First-principles data

Calculations on the AlH(CH₃)₂* + TiCl₄* ⟶ AlH(CH₃)₂Cl* + TiCl₃* step at the Al-terminated γ-TiAl (110) slab with rev-vdW-DF2 (remark: this method puts whole depositions too far uphill; a bond is so stretched that an adsorbate may be little more than its pieces) yield a reaction energy (each species adsorbed separately) of 0.35 eV.
Calculations on the reaction CHC* → CH* + C* on Mo(110) with r2SCAN+rVV10//rev-vdW-DF2 (remark: not checked against measurements) yield a reaction energy (each species adsorbed separately) of -0.08 eV.
With rev-vdW-DF2 on r2SCAN+rVV10 geometries, we obtain for the reaction Si-CH3 + HCl → Si-Cl + CH4 of one molecule with one Si-CH3 bond in hydrogenated a-SiCN containing 39 atom % H (Si₃₆N₂₂C₂₈H₅₄ supercell) (at one 1.87 Å bond picked as typical, with the attacked Si bonded to 4 C, and the leaving C to 3 H and 1 Si at angles of 111°, 111° and 112° to the bond) (remark: the same calculation in r2SCAN+rVV10 missed its lab check on reaction energies; the glass is a bond-switching model) a reaction energy (from the free gas and the empty glass, with the by-product removed to the gas, negative if favourable) of -1.27 eV.
With optB88-vdW//r2SCAN+rVV10, we obtain for the reaction O-H* + MoO2(acac)2 → O-MoO2(acac)* + Hacac (MoO2(acac)2 = bis(acetylacetonato)dioxomolybdenum) on amorphous WO3 with 4.1 OH per nm² (a model of tungsten's native oxide) (1.46 nm² cell) (remark: not checked against measurements; one patch of a glass that a learned potential made) a reaction energy (from the separated reactants to the separated products) of -0.96 eV.